Computed values

We ran PBE0 on the tungsten–hydrogen complex (W_Hf–H_i) in monoclinic hafnia (remark: some electrons of W_Hf–H_i(-2) may be the host's own) and found that its binding energy (positive if they attract) (W_Hf(-1) + H_i(-1) → W_Hf–H_i(-2)) is -0.02 eV.